Calculated properties

At the transition-state theory on HSE06-D3(BJ)//r2SCAN+rVV10 with a CCSD(T) cluster correction level, the reaction O-Si(OMe)3* + H2O → O-Si(OH)(OMe)2* + MeOH (co-reactant's ligand exchange; following O-H* + Si(OMe)4 → O-Si(OMe)3* + MeOH; the grafted Si is bonded to one O of the surface) on α-cristobalite SiO2(101) surface with 4.9 single silanol groups/nm² (1.63 nm² surface cell) (remark: r2SCAN+rVV10 missed its lab check on barriers; a higher saddle may lie on the way) shows a log10 of the rate of crossing the barrier in s⁻¹ (from the gas at 1 Torr, per free site, 100 °C) of -9.3, a log10 of the rate of crossing the barrier in s⁻¹ (from the gas at 1 Torr, per free site, 200 °C) of -7.4, a log10 of the rate of crossing the barrier in s⁻¹ (from the gas at 1 Torr, per free site, 300 °C) of -6.1, a log10 of the rate of crossing the barrier in s⁻¹ (from the gas at 1 Torr, per free site, 400 °C) of -5.2, a log10 of the rate constant of crossing the barrier in s⁻¹ (from the adsorbed state, 100 °C) of -7.7 and a log10 of the rate constant of crossing the barrier in s⁻¹ (from the adsorbed state, 200 °C) of -3.9. According to transition-state theory on rev-vdW-DF2//r2SCAN+rVV10, the etch step (*Ge)(*GeH)2Ge(NH2) + HF(g) → (*Ge)(*GeH)GeF(NH2) + *GeH2 (HF breaking the Ge-Ge chain bond) on Ge(110), with one H on each top Ge atom (1.36 nm² cell) (remark: r2SCAN+rVV10 missed its lab check on barriers) has a log10 of the rate of crossing the barrier in s⁻¹ (from the gas at 1 Torr, per free site, 25 °C) of -22.8, a log10 of the rate of crossing the barrier in s⁻¹ (from the gas at 1 Torr, per free site, 250 °C) of -11.9, a log10 of the rate of crossing the barrier in s⁻¹ (from the gas at 1 Torr, per free site, 600 °C) of -6.0, a log10 of the rate constant of crossing the barrier in s⁻¹ (from the adsorbed state, 25 °C) of -22.1, a log10 of the rate constant of crossing the barrier in s⁻¹ (from the adsorbed state, 250 °C) of -7.2 and a log10 of the rate constant of crossing the barrier in s⁻¹ (from the adsorbed state, 600 °C) of 0.8.